First-principles data

| crystal | space group | case | functional | remark | isotropic hyperfine coupling constant a_iso for ¹¹⁵In [MHz] | ¹¹⁵In anisotropic HF coupling A_aniso (A∥ = A_iso + 2A_aniso) [MHz] |
|---|---|---|---|---|---|---|
| cubic diindium trioxide | - | Mo-F pair (Mo_In–Fᵢ), charge +1, spin 1/2, on the In site with 6 O at a mean 2.19 Å, about C1 symmetry, nucleus: In with 6 O at 2.16 to 2.25 Å, 3.42 Å from the atom with the most spin | DD-PBE0 on HSE06 geometries | the isotropic part lacks core polarization | 146 | 2.27 |
| zinc-blende indium monophosphide | F4̄3m | N-vacancy pair (N_P–V_P), charge 0, spin 1/2, about C1 symmetry, nucleus: In with 4 P at 2.56 to 2.57 Å, 4.27 Å from the atom with the most spin | PBEsol on HSE06 geometries | this charge is never the stable one; the isotropic part lacks core polarization | 107 | 4.35 |
| rutile SnO2 | P42/mnm | In on Sn's site next to N on O's site, charge +3, spin 1/2, about C1 symmetry, nucleus: In with 4 O at 1.97 to 2.23 Å and 1 N at 2.29 Å, part of the defect, 2.29 Å from the atom with the most spin | PBEsol on HSE06 geometries | the isotropic part lacks core polarization | 132 | 20.0 |